{"formula": "SiH3SiH2SiH2/TaSi2(10-12) (Si termination, N(CH3)2 precoverage 3.9 nm⁻²)", "case": "periodic surface cell of 1.53 square nanometres", "xc": "rev-vdW-DF2", "remark": "the surface itself rearranges; the layer rearranges into a higher form than its reference, and a lower one may exist; an adsorbed state may be short-lived", "shortest bond from adsorbate Si to surface Si [angstrom]": 2.32, "shortest Si–Ta bond length between adsorbate and surface [angstrom]": 2.61, "shortest H–Ta bond length between adsorbate and surface [angstrom]": 1.85, "r_max(Si–H), adsorbate-internal bonds [angstrom]": 1.81, "longest silicon-silicon bond length in the adsorbate [angstrom]": 2.35}
{"formula": "SiCl3* on Si-precovered Ni-terminated δ-Ni2Si(100) (cell axes ordered b < a < c, 13.4 Si per nm²)", "case": "periodic surface cell of 1.05 square nanometres", "xc": "rev-vdW-DF2", "remark": "the surface itself rearranges", "shortest bond from adsorbate Si to surface Si [angstrom]": 2.35, "r_max(Cl–Si), adsorbate-internal bonds [angstrom]": 2.08}